Calculated properties

Formula	Symmetry	Method	Compression modulus [GPa]
MgCdCa2O4	R3m, #160	SevenNet-l3i5 (machine-learned potential)	82